{"formula": "GeS2", "sg": "I-42d, no. 122", "case": "bismuth-for-sulfur substitution, on 1 of 20 sublattice sites", "observed": "undoped GeS2 (phase not stated): band gap 3.4 eV", "xc": "AM05", "remark": "doubtful", "calculated max. energy gap near EF [eV]": 0.686}
{"formula": "Rb2AcOsO6", "sg": "Fm-3m, no. 225", "case": "strontium-for-rubidium substitution, on 1 of 8 sublattice sites", "xc": "SCAN+rVV10", "remark": "doubtful: it includes the strain energy of another functional's geometry", "energy of substitution [eV]": -2.39}